Calculated properties

Task: estimate the LAK on r2SCAN geometries result for an O atom (neighbours Zn at 1.88 Å (which has 4 O), In at 2.18 Å (6 O), In at 2.18 Å (6 O), In at 2.27 Å (6 O); 2.42 Å from the defect) with the most spin in its sphere at interstitial H (charge 0; as H on metal; nearest metals Zn at 1.7 Å, In at 1.8 Å, Zn at 2.7 Å, Ga at 3.3 Å and In at 3.4 Å) in a-InGaZnO (In:Ga:Zn = 1:1:2) (remark: a learned potential made the glass; the structure isn't a minimum in HSE06; this form is never the stable one in HSE06).
Answer: net s spin on the atom (in its PAW sphere) 0.004 electrons and net p spin on the atom (in its PAW sphere) 0.192 electrons

Q: What does HSE06 hybrid DFT give for a complex of substitutional Pt and substitutional Sn (Pt_Si–Sn_Si) in Si-I (net spin 1 μB at charge +1 and 0 μB at charge 0) (remark: the spin is unsure; such values missed their lab check)?
A: The emission width at 0 K (electron capture at charge +1) is 0.12 eV and the emission width at 0 K (hole capture at charge 0) is 0.10 eV.

Task: estimate the transition-state theory on rev-vdW-DF2//r2SCAN+rVV10 result for the reaction [C6H5O]* + MoO2Cl2 → Cl* + [C6H5O]MoO2Cl at a full inhibitor layer of phenol (bound by phenol → C6H5O* + H*; 1.7 per nm²), less one molecule per cell, on a-Si₃N₄ surface bearing 4.3 NH₂ groups and 4.3 NH groups per nm² (1.16 nm² cell, gas at 10 Pa) (remark: not checked against measurements; its edge-sharing tetrahedra may be unusually reactive; one patch of a glass that a learned potential made; the slab has a lower form; with estimated vibrations).
Answer: log10 of the net rate per site in s⁻¹, ignoring competing reactions (250 °C) -8.4, log10 of the net rate per site in s⁻¹, ignoring competing reactions (400 °C) -6.9 and log10 of the net rate per site in s⁻¹, ignoring competing reactions (550 °C) -5.9

Q: What does r2SCAN+rVV10 with HSE06 band edges give for the F interstitial (Fᵢ) in ZB InP (in the growth that favours it most, with chemical potentials relative to the elements of -3.55 eV for F) (remark: a lower state may be missing; not checked against measurements)?
A: The formation energy with Fermi level at valence band top (charge +1) is 1.35 eV, the formation energy with Fermi level at valence band top (charge -1) is 1.65 eV and the formation energy with Fermi level in mid gap is 0.94 eV.

Q: What does RPBE + a wind-force scattering model give for the jump of one solute Pd atom into a neighboring Rh vacancy in Rh (Fm-3m) (2.69 Å jump with fractional vector 0, 0.5, 0.5) (remark: the same calculation in r2SCAN missed its lab check; the calculated sign isn't robust; its sign is often wrong in transition metals)?
A: The electron-wind coefficient K, the wind's effective charge times the resistivity (negative if pushed along the electron flow) (current along the jump) is -17 μΩ cm.

Q: What does r2SCAN-D4//ωB97X-D3(BJ) give for the gas-phase dissociative electron attachment e⁻ + AsCl2(NEtMe) → AsCl(NEtMe) + Cl⁻ (remark: not checked against measurements)?
A: The thermochemical threshold energy at 0 K is -0.24 eV.

Q: What does HSE06 on r2SCAN geometries give for an O atom (bonded to 3 In and 1 Zn; 3.79 Å from the defect) at interstitial H (charge +1; as a hydroxyl; nearest metals Zn at 2.3 Å, In at 2.7 Å, Zn at 2.7 Å, Zn at 2.8 Å and In at 2.8 Å) in amorphous indium-zinc oxide (1:3 In:Zn) (remark: such values missed their lab check; a learned potential made the glass)?
A: The quadrupole coupling C_Q of ¹⁷O is 4.51 MHz.

Task: estimate the HSE06 ΔSCF on r2SCAN geometries result for interstitial O in bixbyite In2O3 (Ia-3) (charge 0, atom: In with 7 O at 2.16 to 2.24 Å, 2.2 Å from the defect) (remark: such values missed their lab check, which had only other elements).
Answer: core-level In 3d binding-energy shift (relative to the same site in the perfect crystal) -0.04 eV and core-level In 3d binding-energy shift (relative to the mean over In's sites in the perfect crystal) -0.02 eV

Q: What does scalar-relativistic PBE0 give for an isolated pair of neutral He and Lu atoms (lowest electronic state found, relative to the separate atoms) (remark: not checked against measurements)?
A: The interaction energy (0.1 Å apart) is 8863.4 eV, the interaction energy (0.125 Å apart) is 6075.9 eV, the interaction energy (0.15 Å apart) is 4363.5 eV, the interaction energy (0.2 Å apart) is 2432.4 eV, the interaction energy (0.25 Å apart) is 1468.9 eV and the interaction energy (0.3 Å apart) is 950.9 eV.

Task: estimate the r2SCAN meta-GGA result for an O atom (bonded to 2 In, 1 Ga and 1 Zn; 2.57 Å from the defect) at an O vacancy holding one H (charge -1; as H on metal; the missing O was bonded to 1 Ga and 2 Zn; nearest metals In at 1.6 Å, In at 1.8 Å, Zn at 1.9 Å, Zn at 3.5 Å and In at 3.6 Å) in a-InGaZnO (In:Ga:Zn = 5:1:3) (remark: not checked against measurements; a learned potential made the glass; it may ionize in a larger cell; metals trap two of the electrons, and in HSE06 such forms are almost never as stable as charge +1; without the cell's charged background, about 0.2 eV higher per unit of positive charge; with the core hole its sign may differ).
Answer: initial-state O 1s binding-energy shift (relative to its element's mean in the defect-free film) 0.44 eV and initial-state O 1s binding-energy shift (relative to the same atom without the defect) 0.07 eV

Q: What does GGA-PBEsol give for YRh5 (P6/mmm) (r2SCAN structure)?
A: The ballistic conductance per area (across the (0001) plane) is 1.15 ×10¹⁵ S/m², the ballistic conductance per area (across the (10-10) plane) is 0.884 ×10¹⁵ S/m², the ballistic conductance per area (across the (11-20) plane) is 0.919 ×10¹⁵ S/m² and the ballistic conductance per area (across the (10-11) plane) is 1.12 ×10¹⁵ S/m².

Task: estimate the r2SCAN meta-GGA result for the 180° domain wall on (100) in polar orthorhombic (Pca21) ZrO2 (with the tetragonal pattern kept and the polar layers shifted by half a cell, at -1% biaxial strain across the polar axis) (remark: not checked against measurements).
Answer: wall energy 384.7 mJ/m², barrier for the whole wall to move one step (with oxygen staying in its cation tetrahedron) 4.1 mJ/m² and change in polarization across the wall (with oxygen staying in its cation tetrahedron) 110.6 μC/cm²

Q: What does HSE06 on r2SCAN geometries give for an O atom (bonded to 4 In at 2.11 to 2.45 Å) in amorphous indium-gallium oxide (3:1 In:Ga) (defect-free, quenched sample 2) (remark: such values missed their lab check; a learned potential made the glass)?
A: The quadrupole coupling C_Q of ¹⁷O is 2.71 MHz.

Q: What does DFT-LDA give for anatase-type TiO₂ with Sn occupying 6 of the Ti sites in 8 formula units (one quasi-random cell, stress-free) (remark: the same calculation in r2SCAN+rVV10 missed its lab check; these methods wrongly put other TiO2 phases below rutile)?
A: The energy relative to the rutile phase is 161.6 meV per formula unit.

Q: What does r2SCAN with semicore states give for a Ga atom (bonded to 4 O at 1.83 to 1.93 Å) in low-density a-InGaZnO₄ (ρ = 4.75 g/cm³) (defect-free, quenched sample 6) (remark: such values missed their lab check; a learned potential made the glass)?
A: The quadrupole coupling C_Q of ⁷¹Ga is 24.9 MHz.

Task: estimate the ωB97M-V//r2SCAN+rVV10 result for MgCp2 adsorbed on hydroxylated anatase TiO2(001), with 4.7 terminal OH per nm² (coverage 0.78 per nm², intact) (remark: not checked against measurements; partly dissociated, with a bond stretched by over 18%; the real surface's reconstruction is left out).
Answer: adsorption energy (negative if bound) -0.80 eV

Task: estimate the ωB97M-V without VV10//ωB97X-D3(BJ) result for gaseous GeF4(NH3) (name: amminetetrafluorogermanium).
Answer: dipole moment 6.46 D

Q: What does ωB97M-V//r2SCAN+rVV10 give for Mo(CO)6 adsorbed on a full inhibitor layer of acetic acid (bound by AcOH + OH* → C2H3O2* + H2O; 3.4 per nm²), less one molecule per cell, on amorphous SiO2 with 4.1 OH per nm² (1.45 nm² cell) (remark: not checked against measurements; one patch of a glass that a learned potential made; the slab has a lower form)?
A: The molecular adsorption energy (negative if bound) is -0.68 eV.

Q: What does ωB97M-V//ωB97X-D3(BJ) give for the gas-phase dissociation BH(NEt2)⁻ → BH + NEt2⁻ (remark: not checked against measurements; the ion is at best metastable)?
A: The dissociation energy at 0 K is 3.85 eV.

Task: estimate the r2SCAN meta-GGA result for the Σ3 (551̄)/(117)[11̄0] asymmetric tilt GB in B1-TiN (remark: not checked against measurements; a lower structure may exist; the cut leaves faces that lie above the crystal's plain ones).
Answer: work of separation 3.60 J/m²

Q: What does LAK give for Nb2C (P-3m1) (r2SCAN structure) (remark: the lattice has imaginary phonons at 295 K in one or more functionals)?
A: The ballistic conductance per area (across the (0001) plane) is 0.334 ×10¹⁵ S/m², the ballistic conductance per area (across the (10-10) plane) is 0.304 ×10¹⁵ S/m², the ballistic conductance per area (across the (11-20) plane) is 0.301 ×10¹⁵ S/m² and the ballistic conductance per area (across the (10-11) plane) is 0.319 ×10¹⁵ S/m².

Task: estimate the HISS result for substitutional Zn on the Si site (Zn_Si) in sinoite (N₂OSi₂) (net spin 3 μB at charge +1 and 2 μB at charge 0, in a metastable form at charge 0) (remark: the spin is unsure).
Answer: mass-weighted displacement ΔQ between the charge states (+1/0) 1.31 amu^½ Å and largest displacement of an atom between the charge states (+1/0) 0.12 Å

Task: estimate the r2SCAN+rVV10 result for a slab model of the tetragonal Hf₀.₅Zr₀.₅O₂ (112) surface (P42/nmc, free-standing, 5 cation layers) (indexed on a 3.6 × 3.6 × 5.2 Å cell, Hf and Zr in alternate planes, bare) (remark: this method missed its lab check; the film left that phase as it relaxed, and what it became depends on the search).
Answer: change from the bulk in the spacing between cation layers 1 and 2 (counted from the surface, mean of both faces) -15.6 % and change from the bulk in the spacing between cation layers 2 and 3 (counted from the surface, mean of both faces) 6.0 %

Task: estimate the HSE06 on r2SCAN+rVV10 geometries result for polar orthorhombic ZrO₂ (Pca21) with clustered Ge dopants on 12.5% of the cation sites (stress-free, Zr28Ge4O64 cell, uniform polarization reversal with the polar and spacer layers swapping roles).
Answer: calculated band gap (at the transition state) 5.40 eV

Q: What does r2SCAN + T-matrix and Boltzmann transport give for substitutional Nb on the Al site (Nb_Al) in α-Al₂O₃ (R3̄c, No. 167) (charge -1, 3 unpaired electrons, no free-carrier scattering, averaged over directions) (remark: this method missed its lab check on dopants that give free carriers; the defect's scattering is probably a little low; leaves out scattering by the defect's spin or reorientation)?
A: The threshold defect concentration (lowering the lattice thermal conductivity at 300 K by 10%) is 2.1e+19 cm⁻³ and the threshold defect concentration (lowering the lattice thermal conductivity at 300 K by 50%) is 3.6e+20 cm⁻³.

Q: What does HSE06 (relaxed in HSE06) + transition-state theory with r2SCAN prefactors give for hydrogen interstitial (H_i) in a-In-Ga-Zn-O with In:Ga:Zn = 4:1:1 (mean over sites) (remark: a learned potential made the glass; not checked against measurements)?
A: The log10 of the lowest-barrier hop's rate per second (charge +1, the proton moves to another O, at 100 °C) is 6.7, the log10 of the lowest-barrier hop's rate per second (charge +1, the proton moves to another O, at 250 °C) is 8.5 and the log10 of the lowest-barrier hop's rate per second (charge +1, the proton moves to another O, at 400 °C) is 9.5.

Q: What does rev-vdW-DF2 give for the elementary step C2* → 2C* on the (0001) facet of Co?
A: The C-C distance in the transition state (breaking bond) is 1.90 Å, the magnitude of the transition state's imaginary frequency (rigid slab) is 464 cm-1, the net Bader charge on the adsorbate in the transition state is -1.05 e and the zero-point correction to the forward barrier is -0.06 eV.

Q: What does B2GP-PLYP-D3(BJ)//ωB97X-D3(BJ) give for the gas-phase dissociative ionization e⁻ + n-C3F7 → C2F5⁺ + CF2 + 2 e⁻ (parent molecule: heptafluoropropyl radical) (remark: not checked against measurements)?
A: The thermochemical threshold energy at 0 K is 11.58 eV.

Q: What does HSE06 (partly with r2SCAN force constants) + T-matrix and Boltzmann transport give for substitutional Hf on the Zn site (Hf_Zn) in wurtzite OZn (P6₃mc, No. 186) (charge +2, no free-carrier scattering, 1e20 defects/cm³, 300 K, relaxation-time approximation) (remark: the same calculation in r2SCAN missed its lab check on dopants that give free carriers; the defect's scattering is probably a little low; the change in the bonds probably reaches beyond the atoms calculated)?
A: The phonon frequency (below which 50% of the heat is carried) is 2.0 THz and the phonon mean free path (below which 50% of the heat is carried) is 58 nm.

Task: estimate the scalar-relativistic ωB97M-V result for a two-atom system of uncharged Ni and Re in free space (lowest electronic state found, relative to the separate atoms) (remark: not checked against measurements).
Answer: interaction energy (0.35 Å apart) 7470.9 eV, interaction energy (0.4 Å apart) 5033.1 eV, interaction energy (0.45 Å apart) 3511.5 eV, interaction energy (0.5 Å apart) 2517.3 eV, interaction energy (0.6 Å apart) 1344.8 eV and interaction energy (0.7 Å apart) 726.3 eV

Task: estimate the binary-encounter-Bethe (BEB) theory on Hartree-Fock orbitals with an ωB97M-V threshold result for gaseous GeH4 (name: germane).
Answer: peak total electron-impact ionization cross section 5.42 Å²

Q: What does harmonic transition-state theory on r2SCAN+rVV10//rev-vdW-DF2 give for surface decomposition of SiH₂CH₃* to SiHCH₃* + H* on the Si termination of TaSi₂(101̄2) (remark: the same calculation in rev-vdW-DF2 missed its lab check on barriers; the surface itself rearranges; further bonds break past the saddle)?
A: The log10 of the backward rate constant in s⁻¹ (300 °C, per site at unit coverages) is 9.5.